Simulation summary

[Sn(C$_3$H$_4$N$_2$)$_2$(H$_2$O)$_3$]²⁺(aq), roughly square pyramidal, singlet, ligand bound by 2 ring N, protonated at ring N ×2; ligand, in any protonation state: pyrazole by ωB97M-V/SMD//B3LYP-D4 with no outer waters -> HOMO energy -9.853 eV, LUMO energy (may be a diffuse state) 0.333 eV, continuum solvation energy -749.7 kJ/mol, dipole moment (about the center of mass) 8.41 D
aqueous [Cr(C$_2$H$_8$N$_2$)$_2$(H$_2$O)$_2$]³⁺ ion, octahedral, quartet, ligand bound by 4 amine N; ligand, in any protonation state: ethylenediamine by ωB97M-V/SMD//B3LYP-D4 with no outer waters -> HOMO energy -11.343 eV, LUMO energy (may be a diffuse state) 0.194 eV, continuum solvation energy -1761.3 kJ/mol, dipole moment (about the center of mass) 4.33 D
[GeCl$_3$]- (solvent: water), three-coordinate pyramidal, singlet by ωB97M-V/SMD//B3LYP-D4 with no outer waters -> HOMO energy -8.588 eV, LUMO energy (may be a diffuse state) 0.951 eV, continuum solvation energy -190.8 kJ/mol, dipole moment (about the center of mass) 3.87 D
[Ga(C$_7$H$_4$O$_3$)(H$_2$O)$_4$]⁺(aq), octahedral, singlet, ligand bound by 1 carboxyl O and 1 phenolic O; ligand, in any protonation state: salicylate by ωB97M-V/SMD//B3LYP-D4 with no outer waters -> HOMO energy -8.420 eV, LUMO energy (may be a diffuse state) 0.350 eV, continuum solvation energy -476.5 kJ/mol, dipole moment (about the center of mass) 24.16 D
aqueous [Ce(O2)(H2O)7]²⁺, distorted tricapped trigonal prismatic, singlet, ligand bound by 2 O; ligand, in any protonation state: peroxide by ωB97M-V/SMD//B3LYP-D4 with no outer waters -> HOMO energy -9.273 eV, LUMO energy (may be a diffuse state) -1.181 eV, continuum solvation energy -1035.4 kJ/mol, dipole moment (about the center of mass) 20.14 D
aqueous [TiO(C5H7O2)2(H2O)], distorted octahedral, singlet, ligand bound by 4 carbonyl O; ligand, in any protonation state: acetylacetonate by ωB97M-V/SMD//B3LYP-D4 with no outer waters -> HOMO energy -9.026 eV, LUMO energy (may be a diffuse state) 0.088 eV, continuum solvation energy -98.1 kJ/mol, dipole moment 11.20 D